Calculated properties

| compound | symmetry | method | remark | result |
|---|---|---|---|---|
| TiHf2CN2 | I4mm | LDA | - | atomic volume 10.8 Å^3/atom |
| Ba3TaNbO8 | R3m | LDA | doubtful: it includes the strain energy of another functional's geometry | ΔE_mix vs. R-3m Ba3Nb2O8 and R-3m Ba3Ta2O8 0.058 meV per atom |